| crystal | case | functional | remark | infrared intensity (per cell, field normal to the surface) [km/mol] |
|---|---|---|---|---|
| α-cristobalite SiO₂(101) surface with 4.9 single silanol groups per nm² | band of the O-H stretch of OH bonded to Si (one mode per cell) at the reacting site before the step O-SiMe3* + SiCl4 → O-SiCl3* + SiMe3Cl (earlier: SiMe3(NMe2) binds at O-H and loses NMe2 as HNMe2), 1.6 nm² surface cell | HSE06-D3(BJ) | not checked against measurements | 36 |
| β-Si₃N₄(0001) with 6.0 NH₂/nm² and 6.0 NH/nm² | band of the wag of CH2 bonded to C and N (mixed with the umbrella of CH3 bonded to C; one mode per cell) at the reacting site after the step N-Hf(NH2)(NEtMe)2* + NH3 → N-Hf(NH2)2(NEtMe)* + HNEtMe (earlier: Hf(NEtMe)4 binds at N-H and loses NEtMe as HNEtMe, then NH3 replaces the grafted group's NEtMe with NH2, releasing HNEtMe), 1.5 nm² surface cell | r2SCAN+rVV10 | not checked against measurements; the product may have lower forms | 0.9 |
| H/Si(110) (H-capped everywhere but the reacting site) | band of the Ge-H stretch of GeH bonded to Ge and two Si (one mode per cell) at the reacting site after the step GeH4(g) → GeH3* + H* (at two bonded surface atoms (bare Ge and bare Ge)), 1.3 nm² surface cell | r2SCAN+rVV10 | not checked against measurements; the product may have lower forms | 11 |